Formula & Space group & Case & Theory & Remark & Result & lab value \\
\hline
ScCr$_{2}$Ge$_{2}$ & I4/mmm, tetragonal & - & HSE06 & doubtful: the cell is unstable against strain in DFT & arithmetic mean of the Voigt and Reuss shear moduli 43.35 GPa; VRH-averaged elastic modulus E 112.4 GPa; VRH Poisson's ratio 0.297; polycrystalline P-wave velocity 5.163 km/s; transverse elastic wave velocity in the polycrystal 2.776 km/s; Debye characteristic temperature from elastic data 356.3 K & - \\
Hg$_{6}$Cu & R$\bar{3}$m, rhombohedral & - & PBEsol & - & mean atomic volume 21.5 A^3/atom & - \\
V$_{4}$ZnC$_{2}$As & P$\bar{6}$m2, hexagonal & +1.5% uniaxial strain along [11-20] & HSE06 & - & near-Fermi-level density of states (DOS, window half-width ≈ 0.2 eV) 0.367 states/eV per atom; strain energy 2.693 meV atom⁻¹; uniaxial stress (+ tensile, − compressive) 4.681 GPa & - \\
Hf$_{5}$Os$_{4}$Co & P4/mmm, tetragonal & +3% biaxial strain in the (001) plane & SevenNet-l3i5 (machine-learned potential) & - & mean atomic volume 17.4 A^3/atom & - \\
FeNi$_{3}$Si$_{2}$ & P$\bar{6}$m2, hexagonal & - & r²SCAN & - & ρ 7.352 g/cm³; average nearest-neighbour interatomic distance 2.321 angstrom; lattice parameter along the a axis 3.919 angstrom; lattice constant c 4.892 angstrom; mean distance between the iron site and the 11 closest atoms 2.466 angstrom & - \\
MgCu2SiSSe3 & P1 & P1 order with 50% unlike pairs & r²SCAN & - & mean atomic volume 21.1 A^3/atom & - \\
NbSn$_{2}$S$_{2}$Se$_{4}$ & P3m1, trigonal & +1.2% biaxial strain in the (0001) plane & rev-vdW-DF2 & - & near-Fermi-level density of states (DOS, window half-width ≈ 0.2 eV) 0.459 states/eV per atom; strain energy 2.590 meV atom⁻¹; ⟨σ$_{∥}$⟩ (tension positive) 1.618 GPa & - \\
SiPdGe & Pnma, orthorhombic & - & PET-OMat-S (machine-learned potential) & - & lowest zone-centre optic mode frequency (negative when imaginary) 60.97 cm⁻¹ & - \\
VPt$_{2}$Ge & I4/mmm, tetragonal & - & PBEsol+SOC & not the ground state & near-Fermi-level density of states (DOS, window half-width ≈ 0.2 eV) 0.737 states/eV per atom; largest atomic spin magnetic moment 1.115 Bohr magnetons; magnitude of the largest atomic orbital magnetic moment 0.011 Bohr magnetons & - \\
CoWAs$_{2}$ & P6$_{3}$/mmc, hexagonal & - & PBEsol+DMFT & - & largest persistent d-electron local moment in the paramagnet 0.125 Bohr magnetons; maximum equal-time d-shell moment 1.334 Bohr magnetons; quasiparticle mass enhancement factor m*/m$_{b}$ 1.191 & - \\
Li2AgAsSeS3 & Cm & - & HSEsol & - & calculated band-gap energy 2.14 eV & - \\
Ru$_{2}$AlB$_{2}$ & Cmmm, orthorhombic & on the lattice of Fe2AlB2 & TM & - & near-Fermi-level density of states (DOS, window half-width ≈ 0.2 eV) 0.508 states/eV per atom & - \\
CdSe & R$\bar{3}$m, rhombohedral & - & vdW-DF-cx & - & hole effective mass (harmonic mean over directions) 0.328 m_0 & CdSe (P63mc): hole mass = 0.6 m_e \\
Ba$_{2}$CaTaO$_{6}$ & C2/m, monoclinic & -0.5% biaxial strain in the (001) plane & MS1 & - & calculated band-gap energy 0.00 eV & - \\
RhTeBr & P3m1, trigonal & - & vdW-DF & - & elastic stiffness coefficient c$_{33}$ 23.76 GPa; elastic stiffness coefficient c$_{44}$ 6.32 GPa; VRH Poisson's ratio 0.294 & - \\
C$_{4}$H$_{11}$NO$_{2}$Te & Pmn2$_{1}$, orthorhombic & at 1.5 GPa & M11 & - & calculated band-gap energy 8.89 eV & - \\
RuCo$_{2}$IrRh$_{2}$Al$_{6}$ & Pmm2, orthorhombic & - & r²SCAN & - & mean atomic volume 12.6 A^3/atom & - \\
ScAgNiGa & P63mc & - & PET-OMat-S (machine-learned potential) & - & arithmetic mean of the Voigt and Reuss shear moduli 38.91 GPa; VRH-averaged elastic modulus E 103.8 GPa; elastic stiffness coefficient c$_{11}$ 165.8 GPa; elastic stiffness coefficient c$_{12}$ 97.85 GPa; elastic stiffness coefficient c$_{13}$ 64.80 GPa; elastic stiffness coefficient c$_{33}$ 155.9 GPa & - \\
Sn$_{5}$Ge$_{10}$Pb & P3m1, trigonal & +2% biaxial strain in the (0001) plane, other dimensions held & r²SCAN & - & average nearest-neighbour interatomic distance 2.591 angstrom; minimum first-shell distance around Ge 2.458 angstrom; maximum first-shell bond length around germanium 2.777 angstrom & - \\
SrPb$_{2}$Te$_{3}$ & P$\bar{3}$m1, trigonal & - & PBEsol & - & bulk elastic modulus 41 GPa & - \\
Cs3ClBr2 & P-3m1 & - & PBEsol & - & arithmetic mean of the Voigt and Reuss shear moduli 5.96 GPa; VRH-averaged elastic modulus E 15.53 GPa; elastic stiffness coefficient c$_{11}$ 20.81 GPa; elastic stiffness coefficient c$_{12}$ 7.71 GPa; elastic stiffness coefficient c$_{13}$ 11.04 GPa & - \\
SnSeO & P3$_{1}$, trigonal & +0.5% biaxial strain in the (0001) plane & r²SCAN & - & mean atomic volume 25.5 A^3/atom & - \\
SrO6Br2 & C2/c & - & rMGGAC & - & hole effective mass (harmonic mean over directions) 2.388 m_0 & - \\
CoNiAl$_{2}$ & Fm$\bar{3}$m, cubic & on the lattice of NiAgAl2 & SCAN & - & net spin moment 0.36 μ_B/atom & - \\